r²SCAN+rVV10 predicts that C$_{16}$H$_{13}$AuCl$_{4}$N$_{2}$ (Pc, No. 7) has a computed energy gap of 1.9 eV.
HSE predicts that barium arsenide (P$\bar{3}$m1, No. 164) has a computed energy gap of 0.8 eV.
r²SCAN+rVV10 gives BaAg$_{2}$Bi$_{2}$ (I4/mmm, No. 139) a computed energy gap of 0.0 eV.
r²SCAN+U predicts that Li$_{4}$FeSbTe$_{2}$O$_{12}$ (P1, No. 1) has a computed energy gap of 2.4 eV.
r²SCAN+U predicts that Li$_{3}$FeSiO$_{5}$ (Pna2$_{1}$, No. 33) has a computed energy gap of 3.3 eV.
HSE gives RbCuSb$_{2}$Se$_{4}$·H$_{2}$O (Pnma, No. 62) a computed energy gap of 1.0 eV.
HSE predicts that CrVSe$_{4}$ (P$\bar{6}$m2, No. 187) has a computed energy gap of 0.2 eV.
HSE gives Ag$_{2}$PbBiF$_{8}$ (P$\bar{1}$, No. 2) a computed energy gap of 0.0 eV.
HSE gives ScGaAl$_{2}$O$_{6}$ (C2/c, No. 15) a computed energy gap of 5.6 eV.
r²SCAN+U+rVV10 predicts that K$_{2}$MnBr$_{6}$ (P2$_{1}$/c, No. 14) has a computed energy gap of 0.2 eV.
HSE gives silicon carbide (P4$_{2}$/mnm, No. 136) a computed energy gap of 3.0 eV. In experiments on SiC (6H, P63mc), the band gap is 2.86 eV (298 K, indirect).
HSE predicts that ordered Ba$_{0.2}$Sr$_{0.8}$H$_{2}$ (R$\bar{3}$m, No. 166) has a computed energy gap of 1.8 eV.